We ran r2SCAN+SOC on cubic Ba2RuBO6 (Fm-3m) (remark: not the ground state) and found that its magnetic moment is 0.30 μB/atom. We ran r2SCANh on tetragonal GdAgTe2 (gadolinium silver telluride) (P-42_1m) and found that its magnetic moment is 0.00 μB/atom. When tetragonal intermetallic MnFe2Co3 (P4/mmm) (+1.2% biaxial strain parallel to (110)) is calculated with LDA, the magnetic moment is 2.32 μB/atom. When cubic Co6In2CN (Fm-3m) is calculated with PBEsol+SOC, the magnetic moment is 0.45 μB/atom. We ran LDA on hexagonal intermetallic FeCo4Mn (P6/mmm) (+2.4% uniaxial deformation along [0001], cell otherwise fixed) (remark: doubtful) and found that its magnetic moment is 0.60 μB/atom. We ran PBEsol on orthorhombic intermetallic MnPt5 (Cmmm) (-1% biaxial strain parallel to (010)) and found that its magnetic moment is 0.75 μB/atom. We ran r2SCAN on tetragonal silver iron sulfide (AgFeS2) (I-4) and found that its magnetic moment is 0.00 μB/atom. We ran LDA on MnGa2Sn6 (P-62m) (remark: not the ground state) and found that its magnetic moment is 0.28 μB/atom. In experiments on Fe (bcc, Im-3m), the saturation moment per atom is 2.2 μB. We ran mTASK on A15 iron (Pm-3n) and found that its magnetic moment is 2.84 μB/atom. When orthorhombic vanadium diselenide (VSe2) (Pbca) is calculated with r2SCAN, the magnetic moment is 0.40 μB/atom. When tetragonal intermetallic CoCuAl2 (P4/mmm) (in the unit cell of TiCuAl2) is calculated with PBEsol+SOC, the magnetic moment is 0.10 μB/atom. We ran HSE06 on monoclinic Ca2MnN2 (calcium manganese nitride) (C2/m) (remark: not the ground state) and found that its magnetic moment is 0.40 μB/atom. When monoclinic intermetallic CoFe2Cu2 (P2/m) is calculated with r2SCAN+SOC, the magnetic moment is 1.49 μB/atom. When monoclinic CaFeOS (P2_1) is calculated with TASK, the magnetic moment is 0.00 μB/atom. Experimentally, ScCo2Sn (Fm-3m) has a saturation moment per atom of 0.255 μB (at 4.2 or 5 K). We ran HSE06 on full-Heusler ScCo2Sn and found that its magnetic moment is 0.75 μB/atom. When VMn2 (C2/m) (on the lattice of VMo2) is calculated with MS-B86bl (remark: doubtful), the magnetic moment is 1.42 μB/atom.